InTeCl (C2/m)
functional: r2SCAN+rVV10
electron effective mass for density of states calculations: 0.41 mₑ
electron effective mass in the lightest direction: 0.28 mₑ
electron effective mass in the heaviest direction: 0.66 mₑ
energy separation to the next conduction band at the CBM: 1.91 eV
density of states effective mass of holes m$_{dh}$: 4.07 mₑ
effective hole mass m$_h$* along the direction of smallest mass: 0.60 mₑ

orthorhombic Ca1 O4 Sc2 (Pnma, #62)
functional: DFT (r2SCAN)
electron effective mass for density of states calculations: 1.13 mₑ
electron effective mass in the lightest direction: 0.65 mₑ
electron effective mass in the heaviest direction: 1.97 mₑ
energy separation to the next conduction band at the CBM: 0.51 eV
density of states effective mass of holes m$_{dh}$: 2.78 mₑ
effective hole mass m$_h$* along the direction of smallest mass: 1.45 mₑ

2H-MoTe2 (P63/mmc)
functional: DFT (r2SCAN)
electron effective mass for density of states calculations: 1.76 mₑ
electron effective mass in the lightest direction: 0.51 mₑ
electron effective mass in the heaviest direction: 0.55 mₑ
energy separation to the next conduction band at the CBM: 0.76 eV
density of states effective mass of holes m$_{dh}$: 1.77 mₑ
effective hole mass m$_h$* along the direction of smallest mass: 1.07 mₑ

La2CoMnO6 (C2/m)
functional: DFT (r2SCAN)
electron effective mass for density of states calculations: 0.81 mₑ
electron effective mass in the lightest direction: 1.04 mₑ
electron effective mass in the heaviest direction: 1.92 mₑ
energy separation to the next conduction band at the CBM: 0.91 eV
density of states effective mass of holes m$_{dh}$: 5.14 mₑ
effective hole mass m$_h$* along the direction of smallest mass: 3.74 mₑ

trigonal Mg1 Mn2 Sb2 (P$\bar{3}$m1, #164)
functional: DFT (r2SCAN)
electron effective mass for density of states calculations: 1.25 mₑ
electron effective mass in the lightest direction: 0.57 mₑ
electron effective mass in the heaviest direction: 0.68 mₑ
energy separation to the next conduction band at the CBM: 0.61 eV
density of states effective mass of holes m$_{dh}$: 2.58 mₑ
effective hole mass m$_h$* along the direction of smallest mass: 0.39 mₑ

orthorhombic Bi2 Pb1 S4 (Pnma, #62)
functional: DFT (r2SCAN)
electron effective mass for density of states calculations: 0.96 mₑ
electron effective mass in the lightest direction: 0.26 mₑ
electron effective mass in the heaviest direction: 2.07 mₑ
energy separation to the next conduction band at the CBM: 0.30 eV
density of states effective mass of holes m$_{dh}$: 0.88 mₑ
effective hole mass m$_h$* along the direction of smallest mass: 0.32 mₑ

tetragonal O6 Pb2 Sn1 Ti1 (I4mm, #107)
functional: DFT (r2SCAN)
electron effective mass for density of states calculations: 0.68 mₑ
electron effective mass in the lightest direction: 0.65 mₑ
electron effective mass in the heaviest direction: 0.96 mₑ
energy separation to the next conduction band at the CBM: 0.22 eV
density of states effective mass of holes m$_{dh}$: 1.32 mₑ
effective hole mass m$_h$* along the direction of smallest mass: 0.58 mₑ

cubic Ga5 O12 Sc3 (Ia$\bar{3}$d, #230)
functional: DFT (r2SCAN)
electron effective mass for density of states calculations: 0.77 mₑ
electron effective mass in the lightest direction: 0.89 mₑ
electron effective mass in the heaviest direction: 0.89 mₑ
energy separation to the next conduction band at the CBM: 0.23 eV
density of states effective mass of holes m$_{dh}$: 8.24 mₑ
effective hole mass m$_h$* along the direction of smallest mass: 4.74 mₑ

trigonal O7 Tl4 V2 (P$\bar{3}$m1, #164)
functional: DFT (r2SCAN)
electron effective mass for density of states calculations: 3.74 mₑ
electron effective mass in the lightest direction: 1.32 mₑ
electron effective mass in the heaviest direction: 8.89 mₑ
energy separation to the next conduction band at the CBM: 0.00 eV
density of states effective mass of holes m$_{dh}$: 0.71 mₑ
effective hole mass m$_h$* along the direction of smallest mass: 0.56 mₑ

tetragonal Bi1 Br6 In1 Rb2 (I4/m, #87)
functional: r2SCAN+rVV10
electron effective mass for density of states calculations: 0.52 mₑ
electron effective mass in the lightest direction: 0.08 mₑ
electron effective mass in the heaviest direction: 1.46 mₑ
energy separation to the next conduction band at the CBM: 0.39 eV
density of states effective mass of holes m$_{dh}$: 0.17 mₑ
effective hole mass m$_h$* along the direction of smallest mass: 0.11 mₑ

cubic O6 Pb2 Sb1 Y1 (Fm$\bar{3}$m, #225)
functional: DFT (r2SCAN)
electron effective mass for density of states calculations: 0.71 mₑ
electron effective mass in the lightest direction: 0.33 mₑ
electron effective mass in the heaviest direction: 0.33 mₑ
energy separation to the next conduction band at the CBM: 1.95 eV
density of states effective mass of holes m$_{dh}$: 8.67 mₑ
effective hole mass m$_h$* along the direction of smallest mass: 1.86 mₑ

double perovskite Cs$_2$AgAsCl$_6$
functional: r2SCAN+rVV10
electron effective mass for density of states calculations: 0.89 mₑ
electron effective mass in the lightest direction: 0.36 mₑ
electron effective mass in the heaviest direction: 0.36 mₑ
energy separation to the next conduction band at the CBM: 2.28 eV
density of states effective mass of holes m$_{dh}$: 1.12 mₑ
effective hole mass m$_h$* along the direction of smallest mass: 0.42 mₑ

triclinic Hg1 P1 S1 Se2 (P$\bar{1}$, #2)
functional: DFT (r2SCAN)
electron effective mass for density of states calculations: 0.60 mₑ
electron effective mass in the lightest direction: 0.24 mₑ
electron effective mass in the heaviest direction: 1.22 mₑ
energy separation to the next conduction band at the CBM: 0.60 eV
density of states effective mass of holes m$_{dh}$: 1.45 mₑ
effective hole mass m$_h$* along the direction of smallest mass: 0.54 mₑ

orthorhombic Ca1 Ge1 O3 (Imma, #74)
functional: DFT (r2SCAN)
electron effective mass for density of states calculations: 0.43 mₑ
electron effective mass in the lightest direction: 0.353 mₑ
electron effective mass in the heaviest direction: 0.505 mₑ
energy separation to the next conduction band at the CBM: 3.76 eV
density of states effective mass of holes m$_{dh}$: 4.042 mₑ
effective hole mass m$_h$* along the direction of smallest mass: 0.857 mₑ

α-NaSbS$_2$
functional: r2SCAN+rVV10
electron effective mass for density of states calculations: 1.47 mₑ
electron effective mass in the lightest direction: 0.20 mₑ
electron effective mass in the heaviest direction: 4.60 mₑ
energy separation to the next conduction band at the CBM: 0.14 eV
density of states effective mass of holes m$_{dh}$: 0.37 mₑ
effective hole mass m$_h$* along the direction of smallest mass: 0.23 mₑ

trigonal As2 Ca1 Cd2 (P$\bar{3}$m1, #164)
functional: r2SCAN+rVV10
electron effective mass for density of states calculations: 0.10 mₑ
electron effective mass in the lightest direction: 0.08 mₑ
electron effective mass in the heaviest direction: 0.20 mₑ
energy separation to the next conduction band at the CBM: 0.38 eV
density of states effective mass of holes m$_{dh}$: 0.71 mₑ
effective hole mass m$_h$* along the direction of smallest mass: 0.32 mₑ